DFT results

Ta at the Rh/TiN coincidence phase boundary with (111) planes facing each other and Ti-terminated TiN (one solute atom per 1.00 nm², matched at 16:13 surface cells, rotated by 13.9°, TiN strained by -0.4% and -0.4%) was studied in DFT (r2SCAN) (remark: not checked against measurements; an idealized interface, with no sites tried inside the TiN; the conductor would break within itself first), where its free-surface segregation energy of a solute from a substitutional site in bulk Rh to the Rh fracture surface (negative if bound) equals -0.32 eV.